Calculations on H adatom on Rh(211) precovered with 2.2 hexafluoroacetylacetonate per nm² (1.78 nm² cell, hfac: hexafluoroacetylacetonate) with rev-vdW-DF2 (remark: the layer rearranges into a lower form than its reference; the search may have missed a lower arrangement of the layer) yield a shortest bond from adsorbate H to surface Rh of 1.71 Å.